First-principles data

Rh, (001) slab, 5.7 Å thick film by PBEsol -> N(E) within ~0.2 eV of EF 1.523 states/eV per atom
CaCu2Si (P63/mmc, hexagonal), (10-10) slab, 7.0 Å thick film by HSE06 (remark: doubtful) -> workfunction 3.19 eV
CrTa3W4 (P4/mmm, tetragonal), tungsten-site molybdenum (14-fold site), 1 in every 16 substituted by PBEsol -> ΔE_sub -0.05 eV
Hf2NiZr (P4/mmm, tetragonal), (110) slab, 6.7 Å thick film by PET-OMat-S (machine-learned potential) -> surface energy 1.48 J/m²